Compound	System	Functional	Shortest centre–ligand Ir–C bond distance [Å]	Longest Ir–C distance from the central atom to a ligand [Å]	Cp-Ir-vtms angle [degrees]
gaseous IrCp(vtms)⁺	doublet, cation of: (cyclopentadienyl)(vinyltrimethylsilane)iridium	ωB97X-D3(BJ)	2.120	2.238	136